An In atom (with a share of the trapped electrons; neighbours O at 2.06, 2.11 and 2.13 Å; nearest metal In at 2.86 Å; 5.0 Å from the defect) at interstitial H (charge -1; as a hydroxyl; nearest metals Zn at 2.4 Å, In at 2.6 Å, In at 3.0 Å, Ga at 3.2 Å and Ga at 3.2 Å) in low-density amorphous InGaZnO4 (5.24 g/cm³) was studied in HSE06 on r2SCAN geometries (remark: such values missed their lab check, which had only other elements; a learned potential made the glass; metals trap two of the electrons, and in HSE06 such forms are almost never as stable as charge +1; includes a lasting rearrangement of the glass), where its ¹¹⁵In quadrupolar coupling constant C_Q equals 313 MHz and its EFG asymmetry parameter η equals 0.56.